Task: estimate the HSE06 hybrid DFT result for Rb2AgYF6 (space group P21/c).
Answer: calculated electronic band gap 5.07 eV

Task: estimate the r2SCAN meta-GGA result for rhombohedral Al<sub>6</sub>Au<sub>12</sub>Cu (space group R-3).
Answer: mean Cu Bader volume 11.4 Å³, mean Au Bader volume 22.6 Å³ and mean Al Bader volume 6.7 Å³

Q: What does r2SCAN meta-GGA give for cubic Cu<sub>4</sub>MgGe (space group F-43m)?
A: The ε<sub>2</sub> at 3 eV excluding the intraband (Drude) term is 13 and the ε<sub>2</sub> at 5 eV excluding the intraband (Drude) term is 8.0.

Task: estimate the r2SCAN+rVV10 result for triclinic C<sub>7</sub>H<sub>10</sub>B<sub>2</sub>O<sub>5</sub> (space group P-1).
Answer: electron effective mass m<sub>e</sub>* at 2° from a 1.8 m0 and conduction-band effective mass 12° off the ac-plane normal 12 m0

Task: estimate the r2SCAN+rVV10 result for triclinic TlH<sub>3</sub>S<sub>2</sub> (space group P-1).
Answer: Tl 6s orbital occupancy per atom 1.9, centre of gravity of the occupied Tl 6s states with respect to the top of the valence band -4.01 eV, Tl 6p orbital occupancy per atom 0.9, H 1s orbital occupancy per atom 0.6, centre of gravity of the occupied H 1s states with respect to the top of the valence band -5.50 eV and S 3p orbital occupancy per atom 4.5

Task: estimate the r2SCAN meta-GGA result for tetragonal Cu<sub>4</sub>YP<sub>3</sub> (space group P4/mmm).
Answer: unscreened plasma energy of the conduction electrons 3.33 eV, minimum principal-axis bare plasma energy ħω_p,min 3.01 eV, energy of the lowest-lying plasmon 18.19 eV, total solar absorptance of an opaque surface 51 %, light transmittance τ<sub>v</sub> of a 10 nm layer 26 % and spectral extent of optical hyperbolicity 0.00 eV

Q: What does r2SCAN meta-GGA give for tetragonal RhMn<sub>3</sub> (space group I4/mmm)?
A: The on-site magnetic moment m_Rh is 0.04 μB.

Task: estimate the HSE06 hybrid DFT result for tetragonal TcK<sub>2</sub>CsO<sub>4</sub> (space group I-42m).
Answer: calculated direct band gap 2.61 eV

Task: estimate the r2SCAN meta-GGA result for hexagonal GaNb<sub>4</sub>C<sub>2</sub>As (space group P-6m2).
Answer: C 2p orbital occupancy per atom 3.2, C 2p-band center vs. E<sub>F</sub> (occupied states) -4.72 eV, As 4s orbital occupancy per atom 1.5, As 4s-band center vs. E<sub>F</sub> (occupied states) -12.03 eV, As 4p orbital occupancy per atom 3.5 and As 4p-band center vs. E<sub>F</sub> (occupied states) -4.15 eV

Task: estimate the r2SCAN meta-GGA result for tetragonal V<sub>5</sub>Ge<sub>2</sub>As (space group I4/mcm).
Answer: free-carrier plasma frequency 3.69 eV, √⟨v_F²⟩ 3.03 ×10⁵ m/s, ρ<sub>0λ</sub> product 11.5 ×10⁻¹⁶ Ω m², min. plasma freq. 3.47 eV, ω<sub>p</sub>,max 3.80 eV and resistivity–mean free path product along the best axis 10.8 ×10⁻¹⁶ Ω m²

Task: estimate the r2SCAN+rVV10 shifted to the HSE06 gap result for monoclinic GdTl<sub>3</sub>I<sub>6</sub> (space group C2).
Answer: n<sub>∞</sub> 2.09, ε<sub>inf</sub> 4.35, n at 589 nm 2.17, long-wavelength birefringence 0.079, double refraction for 589 nm light 0.094 and Abbe value 19

Task: estimate the r2SCAN meta-GGA result for Sr4MgGa2 (space group R-3m).
Answer: real relative permittivity (n² − k²) at 633 nm 0.24 and Im(ε) at 633 nm 14

Task: estimate the r2SCAN+rVV10 result for monoclinic C<sub>10</sub>H<sub>10</sub>Br<sub>4</sub>MnN<sub>2</sub> (space group C2/c).
Answer: effective mass m<sub>n</sub>* for electrons 17° away from the c axis 8.1 m0, m<sub>e</sub>* (17° from a*) 20 m0 and effective electron mass in the b direction 22 m0

Q: What does r2SCAN meta-GGA give for La8IrGe2 (space group C2/m)?
A: The N(E<sub>F</sub>) including spin-orbit coupling is 0.82 per eV per atom.

Task: estimate the r2SCAN meta-GGA result for Cu3Au8In2 (space group Cmmm).
Answer: reflectivity at 450 nm 57 %, reflectivity at 550 nm 67 %, reflectivity at 633 nm 80 % and reflectivity at 650 nm 81 %

Task: estimate the HSE06 hybrid DFT result for Na2CuGaF7 (space group C2/c).
Answer: magnitude of the largest Cu magnetic moment within atomic spheres 0.83 μB